Simulation summary

| Crystal | Symmetry | Case | Functional | Remark | Result |
|---|---|---|---|---|---|
| Si2Cl6 adsorbed on Si-terminated CoSi2(111) precovered with 8.1 Cl per nm² | - | in-plane cell area 1.12 nm² | RPBE//rev-vdW-DF2 | the same calculation in rev-vdW-DF2 missed its lab check on clean surfaces; the surface itself rearranges | Ead (negative = bound) 0.16 eV; E_ads − E_ads(clean surface), positive if weaker -0.21 eV |
| ZrO2/SiO2 bilayer on (001) silicon | - | Si atom (bonded to 1 H at 1.48 Å, 2 O at 1.62 to 1.63 Å and 1 Si at 2.38 Å; bonded to the added H; 0.2 Å into the amorphous SiO2 from the Si/SiO2 interface at the channel's upper face) at interstitial H (charge 0; spin moment 1 μB; 1.3 Å into the amorphous SiO2 from the Si/SiO2 interface at the channel's upper face) in a stack | PBEsol ΔSCF on HSE06 geometries | atoms' shifts narrowly missed their lab check; one small model of the interface; the frozen core made Si's shifts 12% too large in test molecules; includes this model's interface dipole | Si 2p initial-state shift with respect to the average binding energy in the interior of the silicon without the defect 0.78 eV; Si 2p final-state shift, referenced to the mean peak position in the interior of the pristine Si 0.94 eV |
| the reaction Si2H6* → SiH3SiH2* + H* on Si-terminated tetragonal WSi2(112) precovered with 16.9 F per nm² | - | 1.24 nm² cell | harmonic transition-state theory on rev-vdW-DF2 | this method missed its lab check on clean surfaces' barriers; the layer has a lower arrangement that the search missed; the surface itself rearranges; counts from the reactant's rearranged layer; the top may be too high, as its layer is in a higher form than the reactant's; may include a further rebuilding of the surface | log10 γ (reaction probability per gas-phase collision with the surface, no blocking by the layer, 300 °C) -14.8 |
| NbAl3 | I4/mmm | Pt substituting for Al, most stable of the symmetry-inequivalent sites | RPBE on r²SCAN geometries | not checked against measurements | Pt impurity formation energy, referenced to bulk Pt and bulk Al -0.70 eV |